r²SCAN+rVV10 on r²SCAN geometries gives cleavage through a sheet of Ca on Cu sites in the (111) plane of Cu (space group Fm-3m) (4.52 Ca per nm² or 1 per 4 primitive cells of the plane, neutral cell, cut between atomic planes 2.06 Å apart) (remark: the same calculation in r2SCAN missed its lab check) a change in relaxed work of separation per Ca atom (bulk-to-surface segregation energy, negative if embrittling) of -2.84 eV and a relative change in relaxed W_sep vs. the pure crystal of -55.2 %.